Computed values

α-Al2O3 in R-3c, C on Al's site next to Cl on O's site, charge +1, spin 1/2, about C1 symmetry, nucleus: Cl with 3 Al at 2.13 to 2.27 Å and 1 C at 2.39 Å, part of the defect, 2.39 Å from the atom with the most spin
functional: HSE06
remark: the isotropic part lacks core polarization; in a test radical the isotropic part was over 25% off the all-electron value
³⁵Cl principal hyperfine coupling constant of smallest magnitude: 57.4 MHz
intermediate-magnitude principal value of the ³⁵Cl hyperfine tensor: 57.5 MHz
largest-magnitude principal component of A(³⁵Cl): 76.1 MHz